{"formula": "YPo", "sg": "Fm-3m", "case": "(001) surface, 9.4 Å film", "xc": "r2SCAN+rVV10", "density of states within about 0.2 eV of the Fermi energy [states/eV per atom]": 0.527}
{"formula": "Rh2Ga2Ge(10-10) surface", "sg": "P-3m1", "case": "14.3 Å thick film", "xc": "PBEsol", "density of states within about 0.2 eV of the Fermi energy [states/eV per atom]": 0.540}